First-principles data

| Crystal | Symmetry | Method | Difference between the lowest direct and fundamental band gaps (E$_{dir}$ − E$_{g}$) in DD-r2SCANH [eV] |
|---|---|---|---|
| YCu$_{2}$ScS$_{4}$ | P2$_{1}$/m | DD-r2SCANH with spin-orbit coupling | 0.14 |
| Ba$_{4}$Al$_{6}$O$_{12}$(O$_{2}$) | R3m | DD-r2SCANH with spin-orbit coupling | 0.00 |
| Li$_{6}$Ag$_{4}$Cd$_{2}$In$_{7}$AsSe$_{4}$S$_{16}$ | I$\bar{4}$ | DD-r2SCANH with spin-orbit coupling | 0.19 |
| LiCa2Mg2AlN4 | C2/m | DD-r2SCANH | 0.00 |
| LiHg$_{2}$GaS$_{4}$ | Pmn2$_{1}$ | DD-r2SCANH with spin-orbit coupling | 0.00 |
| VSbO4 | I41/amd | DD-r2SCANH with spin-orbit coupling | 0.00 |
| HgCd2ZnTe4 | P-4m2 | DD-r2SCANH with spin-orbit coupling | 0.00 |
| RbNa$_{2}$Cu$_{3}$P$_{2}$ | R$\bar{3}$m | DD-r2SCANH with spin-orbit coupling | 0.00 |
| Ca$_{3}$Ta$_{4}$O$_{12}$F$_{2}$ | R$\bar{3}$m | DD-r2SCANH with spin-orbit coupling | 0.22 |
| LaCu$_{3}$Ga$_{2}$Rh$_{2}$O$_{12}$ | Pn$\bar{3}$ | DD-r2SCANH with spin-orbit coupling | 0.08 |
| La$_{3}$Bi$_{2}$Ga$_{3}$O$_{12}$ | I4$_{1}$/acd | DD-r2SCANH with spin-orbit coupling | 0.00 |
| BiBO$_{3}$ | R$\bar{3}$c | DD-r2SCANH with spin-orbit coupling | 0.00 |
| AcCdAsSe | Pmmn | DD-r2SCANH with spin-orbit coupling | 0.10 |
| Sr3U2N6 | C2/m | DD-r2SCANH with spin-orbit coupling | 0.01 |
| MgBe$_{4}$Se$_{2}$S$_{3}$ | Imm2 | DD-r2SCANH with spin-orbit coupling | 0.04 |
| LiYMgB$_{2}$N$_{4}$ | P2/m | DD-r2SCANH with spin-orbit coupling | 0.00 |
| LiIn5Se8 | F-43m | DD-r2SCANH with spin-orbit coupling | 0.01 |
| LiIn$_{2}$S$_{3}$Cl | P4$_{3}$32 | DD-r2SCANH with spin-orbit coupling | 0.09 |
| MgHfGe3O9 | R-3 | DD-r2SCANH with spin-orbit coupling | 0.11 |
| Cd$_{3}$Zn$_{7}$Al$_{4}$Se$_{15}$ | P1 | DD-r2SCANH with spin-orbit coupling | 0.19 |
| CdAl$_{2}$SnAs$_{4}$ | I$\bar{4}$ | DD-r2SCANH with spin-orbit coupling | 0.00 |
| Tl$_{4}$TiO$_{4}$ | P4$_{2}$/n | DD-r2SCANH with spin-orbit coupling | 0.00 |
| orthorhombic perovskite BaHfS$_{3}$ | - | DD-r2SCANH with spin-orbit coupling | 0.00 |
| Li$_{2}$Si$_{2}$O$_{5}$ | Pbcn | DD-r2SCANH | 0.14 |
| Sn$_{4}$SF$_{6}$ | R3 | DD-r2SCANH with spin-orbit coupling | 0.23 |
| SrCaSiO$_{4}$ | Pnma | DD-r2SCANH with spin-orbit coupling | 0.09 |
| AgZn$_{3}$GaS$_{5}$ | P1 | DD-r2SCANH with spin-orbit coupling | 0.00 |
| alpha-SeO$_{2}$ | - | DD-r2SCANH with spin-orbit coupling | 0.25 |
| Ba$_{2}$Ge$_{5}$Si$_{3}$O$_{18}$ | P$\bar{6}$ | DD-r2SCANH with spin-orbit coupling | 0.20 |
| InNbMoO$_{7}$ | P2$_{1}$/m | DD-r2SCANH with spin-orbit coupling | 0.00 |
| KCuTe | P6$_{3}$/mmc | DD-r2SCANH with spin-orbit coupling | 0.00 |
| KCuU$_{2}$V$_{2}$O$_{12}$ | Pc | DD-r2SCANH with spin-orbit coupling | 0.00 |